First-principles data

Task: estimate the GGA-PBEsol result for trigonal BeZnSe₂ in #156 (shear strain of +4.5% between the [11̄00] and [0001] directions) (remark: without LO-TO splitting).
Answer: highest zone-center phonon 506 cm-1